Simulation summary

GGA-PBE predicts that monoclinic Mo8V2Ge3Si3 [No. 5] has a formation enthalpy of -0.33 eV atom⁻¹.

r²SCAN predicts that tetragonal Al2RuNbTi [No. 107] has a formation enthalpy of -0.46 eV atom⁻¹.

GGA-PBEsol predicts that monoclinic ScY3Si6N8O6 [No. 8] has a formation enthalpy of -2.19 eV atom⁻¹.

PBE+D3(BJ) predicts that trigonal Pt2S2SeTe [No. 156] has a formation enthalpy of -0.36 eV atom⁻¹.

PET-OMAD-S+D3(BJ) (machine-learned potential) predicts that a sheet of rhombohedral BiSbTe3 [No. 160] (1L) has a formation enthalpy of -0.02 eV atom⁻¹.

SevenNet-l3i5+D3(BJ) (machine-learned potential) predicts that monoclinic Sb6SSe2Te6 [No. 8] has a formation enthalpy of -0.18 eV atom⁻¹.

LDA gives rhombohedral cadmium silicon arsenide [No. 160] (remark: doubtful: it includes the strain energy of another functional's geometry) a formation enthalpy of 0.10 eV atom⁻¹. Experimentally, CdSiAs2 (I-42d) has a formation enthalpy of -74.5 kJ/mol.

PET-OMat-S (machine-learned potential) gives rhombohedral Zn4MgS5 [No. 160] a formation enthalpy of -0.93 eV atom⁻¹.

r²SCAN+rVV10 predicts that monoclinic Sn3Ge5S4Se4 [No. 6] has a formation enthalpy of -0.35 eV atom⁻¹.

SevenNet-l3i5 (machine-learned potential) gives rhombohedral In5Sb4Bi [No. 160] a formation enthalpy of -0.08 eV atom⁻¹.

GGA-PBE gives alpha-ScHO2 [No. 62] a formation enthalpy of -2.62 eV atom⁻¹. In experiments on ScHO2 (orthorhombic), the formation enthalpy is -1093.3 kJ/mol (298 K).

PET-MAD-S 1.6 (machine-learned potential) gives cubic Ga3AlP4 [No. 215] a formation enthalpy of -0.57 eV atom⁻¹.

GGA-PBE gives monoclinic Pb4SSe2Te [No. 12] (remark: doubtful: it includes the strain energy of another functional's geometry) a formation enthalpy of -0.50 eV atom⁻¹.

SevenNet-0 (machine-learned potential) gives hexagonal MoZrN2 [No. 187] a formation enthalpy of -0.88 eV atom⁻¹.

SevenNet-0 (machine-learned potential) gives rhombohedral Pb2GaHg2Pt [No. 166] (remark: doubtful: it relaxed to a cell whose proportions differ from the given one's by over 8%) a formation enthalpy of -0.08 eV atom⁻¹.

LDA gives rhombohedral BAlSb2 [No. 160] a formation enthalpy of 0.29 eV atom⁻¹.

GGA-PBE predicts that TaNbC2 [C2/m] has a formation enthalpy of -0.64 eV atom⁻¹.

GGA-PBE predicts that triclinic SnGeSi2O8 [No. 1] has a formation enthalpy of -2.06 eV atom⁻¹.

MACE-MPA-0 (machine-learned potential) gives monoclinic Ti2HfN3 [No. 10] a formation enthalpy of -1.78 eV atom⁻¹.

LDA gives tetragonal CoFeMo4B4 [No. 83] (remark: doubtful: it includes the strain energy of another functional's geometry) a formation enthalpy of -0.45 eV atom⁻¹.

LDA predicts that Sc2CO [R-3m] (remark: doubtful: it includes the strain energy of another functional's geometry) has a formation enthalpy of -2.13 eV atom⁻¹.

WC predicts that CaAu2O4 [I41/a] (remark: doubtful: it includes the strain energy of another functional's geometry) has a formation enthalpy of -1.15 eV atom⁻¹.

GGA-PBE gives TaNb3C4 [Pm-3m] a formation enthalpy of -0.63 eV atom⁻¹.

SevenNet-l3i5 (machine-learned potential) predicts that rhombohedral TaTiC2 [No. 166] has a formation enthalpy of -0.82 eV atom⁻¹.

MACE-MPA-0 (machine-learned potential) predicts that hexagonal AlRbGeO4 [No. 173] has a formation enthalpy of -2.42 eV atom⁻¹.

vdW-DF-C09 gives tetragonal Ga2Pt5Pd [No. 139] (remark: doubtful: it includes the strain energy of another functional's geometry) a formation enthalpy of -0.43 eV atom⁻¹.

r²SCAN predicts that hexagonal TaWC2 [No. 174] (remark: doubtful: it includes the strain energy of another functional's geometry) has a formation enthalpy of -0.05 eV atom⁻¹.

MACE-MPA-0+D3(BJ) (machine-learned potential) gives Al2GaP2As [P3m1] a formation enthalpy of -0.47 eV atom⁻¹.

optB86b-vdW gives a sheet of rhombohedral GeBi2Te4 [No. 166] (1L) a formation enthalpy of -0.15 eV atom⁻¹.

GGA-PBE gives rhombohedral Ge4SnSiN8 [No. 160] (remark: doubtful: it includes the strain energy of another functional's geometry) a formation enthalpy of 0.05 eV atom⁻¹.

GGA-PBEsol gives Ba2ZrTiO6 [Fm-3m] a formation enthalpy of -3.34 eV atom⁻¹.

PET-OMat-S (machine-learned potential) predicts that cubic GaIn [No. 221] has a formation enthalpy of 0.05 eV atom⁻¹.